Simulation summary

Calculations on PtFe2 (C2/m, #12) with DFT (LDA) yield a net moment of 1.90 μB per atom.
With DFT (r2SCAN), we obtain for Sr2CrO3H (Immm) (remark: not the ground state) an energy of formation of -2.39 eV per atom.
Calculations on Ba2LiO6Br (Fm-3m, #225) with MACE-MPA-0 (machine-learned potential) (remark: without LO-TO splitting) yield a top optical phonon of 571 cm⁻¹.
With DFT (r2SCAN), we obtain for Ni4Zr3Ge2Si2 (Immm, #71) a volume of 14.5 Å³ per atom.
Calculations on ScIn2B2N5 (Cm, #8) with DFT (r2SCAN) (remark: doubtful) yield a hole mass (harmonic mean over directions) of 1.242 m_e.
Calculations on CsCl-type CsBr (Pm-3m) (-2.4% biaxial strain in the (110) plane, other dimensions held) with vdW-DF2 yield an energy relative to the unstrained cell of 6.263 meV/atom and a mean in-plane stress, positive in tension of -1.046 GPa.
With PBEsol+DMFT, we obtain for NbB12 (Fm-3m, #225) a largest lasting moment of a d shell in the paramagnet of 0.096 μB, a largest instantaneous moment of a d shell of 1.652 μB and a mass enhancement of the quasiparticles of 1.060.
Calculations on WCrN2 (Cm, #8) (under biaxial strain of -2.25% in the (001) plane, other dimensions fixed) with TM yield a density of states within about 0.4 eV of the Fermi level of 0.419 states/eV per atom and a largest spin moment on one atom of 2.159 μB.
Calculations on SnNi3 (P6_3/mmc, #194) with DFT (r2SCAN) yield a lattice constant a of 5.250 Å, a lattice constant c of 4.210 Å, a density of 9.741 g/cm³, a mean distance to the nearest neighbour of 2.541 Å, a shortest distance from Ni to its first shell of neighbours of 2.512 Å and a longest distance from Ni to its first shell of neighbours of 2.738 Å. Experiment gives SnNi3 (P63/mmc) a = 5.294 Å (LT, Mg3Cd type, XRD).
With DFT (PBEsol), we obtain for Ba2SrBr6 (P-62m) a mean electron mass of 0.51 electron masses.
With PET-OMat-S (machine-learned potential), we obtain for Ce4Pt3GeIn2 (Amm2, #38) a volume of 23.6 Å³ per atom.
With PET-OMAD-S (machine-learned potential), we obtain for Cd2PbSeTe2 (Cm, #8) (remark: without LO-TO splitting) a top optical phonon of 182 cm⁻¹.